First-principles data

Calculations on sanmartinite (WZnO₄) with DFT-LDA yield a computed band gap of 2.72 eV.
With DFT (PBE), we obtain for orthorhombic SnSiO₄ (#65) (+0.5% (010) biaxial strain) a volume of 10.3 Å³ per atom.